First-principles data

We ran DFT (r2SCAN) on NaFeS2 (space group R-3m, #166) and found that its ρ is 3.24 g/cm^3 and its cohesive energy per atom is 3.74 eV atom⁻¹.